Simulation summary

We ran optB86b-vdW on r2SCAN geometries on gallium diffusion by exchange with a vacancy in Ta2C (space group P-3m1, trigonal) (substitutional on the Ta site, paired with a Ta vacancy, chemical potentials limited by the elemental phases or spontaneous vacancy formation, competing compounds neglected) (remark: the same calculation in r2SCAN missed its lab check; diffusion in real samples may be far faster) and found that its activation energy of diffusion with equilibrium vacancies, Ta-rich is 8.22 eV and its activation energy of diffusion with equilibrium vacancies, C-rich is 7.22 eV. When iron diffusion by exchange with a vacancy in Ru2Al3 (space group I4/mmm, tetragonal) (substitutional on the Ru site, paired with a Ru vacancy, chemical potentials limited by the elemental phases or spontaneous vacancy formation, competing compounds neglected) is calculated with optB86b-vdW on r2SCAN geometries (remark: the same calculation in r2SCAN missed its lab check; an upper bound; diffusion in real samples may be far faster), the activation energy of diffusion with equilibrium vacancies, Ru-rich is 5.20 eV and the activation energy of diffusion with equilibrium vacancies, Al-rich is 3.53 eV. We ran PBEsol on r2SCAN geometries on tantalum diffusion by exchange with a vacancy in AuAl2 (space group Fm-3m, cubic) (substitutional on the Al site, paired with an Al vacancy, chemical potentials limited by the elemental phases or spontaneous vacancy formation, competing compounds neglected) (remark: the same calculation in r2SCAN missed its lab check; diffusion in real samples may be far faster) and found that its activation energy of diffusion with equilibrium vacancies, Au-rich is 2.34 eV and its activation energy of diffusion with equilibrium vacancies, Al-rich is 3.02 eV. When iron diffusion by exchange with a vacancy in ZrC (space group Fm-3m, cubic) (substitutional on the C site, paired with a C vacancy, chemical potentials limited by the elemental phases or spontaneous vacancy formation, competing compounds neglected) is calculated with DFT (r2SCAN) (remark: this method missed its lab check; diffusion in real samples may be far faster), the activation energy of diffusion with equilibrium vacancies, Zr-rich is 2.21 eV and the activation energy of diffusion with equilibrium vacancies, C-rich is 3.35 eV. We ran DFT (r2SCAN) on tungsten diffusion by exchange with a vacancy in TaN (space group P-62m, hexagonal) (substitutional on the Ta site, paired with a Ta vacancy, chemical potentials limited by the elemental phases or spontaneous vacancy formation, competing compounds neglected) (remark: this method missed its lab check; may not be converged with the cell's size; a lower path may be missing; diffusion in real samples may be far faster) and found that its activation energy of diffusion with equilibrium vacancies, Ta-rich is 6.73 eV and its activation energy of diffusion with equilibrium vacancies, N-rich is 4.03 eV. When rhodium diffusion by exchange with a vacancy in NbSi2 (space group P6222, hexagonal) (substitutional on the Nb site, paired with a Nb vacancy, chemical potentials limited by the elemental phases or spontaneous vacancy formation, competing compounds neglected) is calculated with DFT (r2SCAN) (remark: this method missed its lab check; an upper bound; diffusion in real samples may be far faster), the activation energy of diffusion with equilibrium vacancies, Nb-rich is 8.52 eV and the activation energy of diffusion with equilibrium vacancies, Si-rich is 6.91 eV. When cadmium diffusion by exchange with a vacancy in VN (space group P-6m2, hexagonal) (substitutional on the V site, paired with a V vacancy, chemical potentials limited by the elemental phases or spontaneous vacancy formation, competing compounds neglected) is calculated with PBEsol on r2SCAN geometries (remark: the same calculation in r2SCAN missed its lab check; a structure wasn't relaxed in its final electronic state; diffusion in real samples may be far faster), the activation energy of diffusion with equilibrium vacancies, V-rich is 6.97 eV and the activation energy of diffusion with equilibrium vacancies, N-rich is 4.22 eV. We ran optB86b-vdW on r2SCAN geometries on rhodium diffusion by exchange with a vacancy in TiTaN2 (space group I41/amd, tetragonal) (alloy with ordered site occupancy, diffusing atom at a N lattice site, forming a pair with a missing N atom) (remark: the same calculation in r2SCAN missed its lab check; diffusion in real samples may be far faster) and found that its activation energy of diffusion with equilibrium vacancies, referenced to N2 is 4.59 eV. We ran PBEsol on r2SCAN geometries on cadmium diffusion by exchange with a vacancy in TiB2 (space group P6/mmm, hexagonal) (substitutional on the Ti site, paired with a Ti vacancy, chemical potentials limited by the elemental phases or spontaneous vacancy formation, competing compounds neglected) (remark: the same calculation in r2SCAN missed its lab check; may not be converged with the cell's size; diffusion in real samples may be far faster) and found that its activation energy of diffusion with equilibrium vacancies, Ti-rich is 11.06 eV and its activation energy of diffusion with equilibrium vacancies, B-rich is 7.67 eV. We ran PBEsol on r2SCAN geometries on Cd migration by the vacancy mechanism in W (space group Pm-3n) (on W's site, paired with a vacancy of W) (remark: the same calculation in r2SCAN missed its lab check on differences between solutes) and found that its Ea for diffusion, equilibrium cv is 6.32 eV and its activation energy of diffusion at a fixed vacancy concentration is 2.57 eV. When gold diffusion by exchange with a vacancy in TiSi2 (space group Cmcm, orthorhombic) (substituting for Si, with an Si vacancy partner, cell setting a < c < b, rich conditions bounded by the elemental phases or by spontaneous vacancy formation, other compounds neglected) is calculated with optB86b-vdW on r2SCAN geometries (remark: the same calculation in r2SCAN missed its lab check; diffusion in real samples may be far faster), the activation energy of diffusion with equilibrium vacancies, Ti-rich is 1.10 eV and the activation energy of diffusion with equilibrium vacancies, Si-rich is 1.95 eV. We ran PBEsol on r2SCAN geometries on yttrium diffusion by exchange with a vacancy in Ru (space group P63/mmc, hexagonal) (on the Ru sublattice, in a pair with one Ru vacancy) (remark: the same calculation in r2SCAN missed its lab check on differences between solutes) and found that its Ea for diffusion, equilibrium cv is 4.53 eV and its activation energy of diffusion at a fixed vacancy concentration is 1.49 eV. When bismuth diffusion by exchange with a vacancy in Nb (space group Im-3m, cubic) (on the Nb sublattice, in a pair with one Nb vacancy) is calculated with optB86b-vdW on r2SCAN geometries (remark: the same calculation in r2SCAN missed its lab check on differences between solutes), the Ea for diffusion, equilibrium cv is 3.16 eV and the activation energy of diffusion at a fixed vacancy concentration is 0.36 eV. We ran RPBE on r2SCAN geometries on vanadium diffusion by exchange with a vacancy in Mo3Si (space group Pm-3n, cubic) (substitutional on the Mo site, paired with a Mo vacancy, chemical potentials limited by the elemental phases or spontaneous vacancy formation, competing compounds neglected) (remark: the same calculation in r2SCAN missed its lab check; diffusion in real samples may be far faster) and found that its activation energy of diffusion with equilibrium vacancies, Mo-rich is 4.82 eV and its activation energy of diffusion with equilibrium vacancies, Si-rich is 4.42 eV. When scandium diffusion by exchange with a vacancy in CoSi2 (space group Fm-3m, cubic) (Sc on an Co site next to an Co vacancy, the lowest-energy complex having Sc shifted to Si's site, μ limits set by elemental references or spontaneous vacancies, other phases excluded) is calculated with DFT (r2SCAN) (remark: this method missed its lab check; diffusion in real samples may be far faster), the activation energy of diffusion with equilibrium vacancies, Co-rich is 2.92 eV and the activation energy of diffusion with equilibrium vacancies, Si-rich is 1.69 eV. When beryllium diffusion by exchange with a vacancy in TiC (space group Fm-3m, cubic) (substitutional on the C site, paired with a C vacancy, chemical potentials limited by the elemental phases or spontaneous vacancy formation, competing compounds neglected) is calculated with PBEsol on r2SCAN geometries (remark: the same calculation in r2SCAN missed its lab check; diffusion in real samples may be far faster), the activation energy of diffusion with equilibrium vacancies, Ti-rich is 2.01 eV and the activation energy of diffusion with equilibrium vacancies, C-rich is 2.68 eV. When gallium diffusion by exchange with a vacancy in MoSi2 (space group I4/mmm, tetragonal) (substitutional on the Si site, paired with a Si vacancy, chemical potentials limited by the elemental phases or spontaneous vacancy formation, competing compounds neglected) is calculated with PBEsol on r2SCAN geometries (remark: the same calculation in r2SCAN missed its lab check; may not be converged with the cell's size; diffusion in real samples may be far faster), the activation energy of diffusion with equilibrium vacancies, Mo-rich is 2.44 eV and the activation energy of diffusion with equilibrium vacancies, Si-rich is 3.34 eV. We ran PBEsol on r2SCAN geometries on molybdenum diffusion by exchange with a vacancy in Nb4N3 (space group I4/mmm, tetragonal) (substitutional on the Nb site, paired with a Nb vacancy, chemical potentials limited by the elemental phases or spontaneous vacancy formation, competing compounds neglected) (remark: the same calculation in r2SCAN missed its lab check; diffusion in real samples may be far faster) and found that its activation energy of diffusion with equilibrium vacancies, Nb-rich is 5.73 eV and its activation energy of diffusion with equilibrium vacancies, N-rich is 3.70 eV. We ran PBEsol on r2SCAN geometries on sodium diffusion by exchange with a vacancy in NiSi2 (space group Fm-3m, cubic) (substitutional on the Si site, paired with a Si vacancy, chemical potentials limited by the elemental phases or spontaneous vacancy formation, competing compounds neglected) (remark: the same calculation in r2SCAN missed its lab check; diffusion in real samples may be far faster) and found that its activation energy of diffusion with equilibrium vacancies, Ni-rich is 1.35 eV and its activation energy of diffusion with equilibrium vacancies, Si-rich is 2.02 eV. When silver diffusion by exchange with a vacancy in ScAl (space group Pm-3m, cubic) (substitutional on the Sc site, paired with a Sc vacancy, chemical potentials limited by the elemental phases or spontaneous vacancy formation, competing compounds neglected) is calculated with PBEsol on r2SCAN geometries (remark: the same calculation in r2SCAN missed its lab check; the whole cell distorts, so it may depend on the cell's size; an upper bound; diffusion in real samples may be far faster), the activation energy of diffusion with equilibrium vacancies, Sc-rich is 2.84 eV and the activation energy of diffusion with equilibrium vacancies, Al-rich is 1.91 eV. We ran DFT (r2SCAN) on migration of the silicon vacancy in IrSi (space group Pnma, orthorhombic) (self-diffusion, cell setting with b < a < c, chemical potentials bounded by the elemental phases or spontaneous vacancy formation, competing compounds not considered) (remark: this method missed its lab check; diffusion in real samples may be far faster) and found that its activation energy of diffusion with equilibrium vacancies, Ir-rich is 3.24 eV and its activation energy of diffusion with equilibrium vacancies, Si-rich is 4.71 eV. When bismuth diffusion by exchange with a vacancy in TaC (space group Fm-3m, cubic) (substitutional on the C site, paired with a C vacancy, chemical potentials limited by the elemental phases or spontaneous vacancy formation, competing compounds neglected) is calculated with optB86b-vdW on r2SCAN geometries (remark: the same calculation in r2SCAN missed its lab check; may not be converged with the cell's size; diffusion in real samples may be far faster), the activation energy of diffusion with equilibrium vacancies, Ta-rich is 3.48 eV and the activation energy of diffusion with equilibrium vacancies, C-rich is 4.07 eV.